First-principles data

rSCAN gives spinel ZnGa2O4 (space group Fd-3m) (+0.5% biaxial strain in the (001) plane) a calculated band-gap energy of 3.13 eV.
HSE predicts that ordered FeIn₀.₅Ga₁.₅Se₄ (space group No. 5) (spins alternating (001) planes) has a calculated band-gap energy of 1.64 eV.
LDA predicts that C₉H₄BrN₃S₂ (space group No. 14) (remark: doubtful: it includes the strain energy of another functional's geometry) has a formation energy per atom of 0.09 eV per atom.
MACE-MPA-0 (machine-learned potential) predicts that CuAg₇ (space group No. 123) has a VRH shear modulus G of 27.36 GPa, an aggregate Young's modulus Y (VRH) of 74.20 GPa, a second-order elastic constant C11 of 129.4 GPa, a second-order elastic constant C12 of 49.87 GPa, a second-order elastic constant C13 of 78.05 GPa and a second-order elastic constant C33 of 101.5 GPa.
MACE-MPA-0 (machine-learned potential) gives InNi₆O₈ (space group No. 225) an incompressibility of 86 GPa.
r²SCAN gives AuNi₂ (space group No. 164) a net spin moment of 0.46 μ_B/atom.
PET-MAD-S 1.6 (machine-learned potential) predicts that CsHgAlP2 (space group C2/m) has a formation energy per atom of -0.36 eV per atom.
MACE-MPA-0 (machine-learned potential) gives Au₃Mn (space group No. 139) (remark: not the ground state) a minimum optical phonon frequency ω_min at the Γ point (imaginary modes negative) of 51.20 cm⁻¹.
MACE-MPA-0+D3(BJ) (machine-learned potential) gives Ca3LaNP2 (space group Immm) a formation energy per atom of -1.24 eV per atom.
When LuLiF4 (I41/a) is measured, a = 5.126, c = 10.53 Å (scheelite, single crystal) and the density is 6.19 g/cm³ (scheelite, single crystal). GGA-PBEsol gives scheelite LuLiF₄ (started as I41/a) a lattice constant a of 5.123 angstrom, a lattice parameter c of 10.50 angstrom, a mass density of 6.218 g/cc, an avg. NN distance r_NN of 1.941 angstrom and a smallest separation between any lutetium atom and another atom of 2.205 angstrom.
rVV10 gives PbPt₅P (space group No. 123) (+2.4% biaxial strain in the (110) plane) a DOS near E_F (about ±0.2 eV) of 0.386 states/eV per atom.
LDA gives TiGe (space group No. 194) an atomic volume of 20.2 A^3/atom.